## antipolar orthorhombic (Pbca) HfO2 with Ca on 3.12% of the cation sites, compensating vacancies on 1.56% of the O sites and uncompensated vacancies on 1.56% of the O sites, stress-free, one quasi-random Hf31CaO62 cell
r2SCAN+rVV10 results
average QTAIM atomic charge of Ca: 1.58 e
average QTAIM atomic charge of Hf: 2.69 e
average QTAIM atomic charge of O: -1.37 e